Simulation summary

Co1 Pt2(110) (I41/amd) (5.4 Å thick) was studied in PBEsol, where its surface energy equals 2.40 J m⁻².
Sr4Nb3SbO14 (Cm) was studied in PBEsol, where its electron effective mass m* equals 1.33 m_e.
A substitutional Se impurity at the C site (Se_C) (site 2 of 2) in B3 C4 Lu4 (P2/m) (1 of 16 replaced) was studied in PET-OMat-S (machine-learned potential), where its ΔE_sub equals 0.95 eV.
A neutral In vacancy in Zr2TiIn (P4/mmm) (32-atom cell) was studied in r2SCAN, where its average displacement of first-nearest-neighbor atoms away from the defect site equals -0.007 Å and its maximum atomic displacement in the host lattice equals 0.060 Å.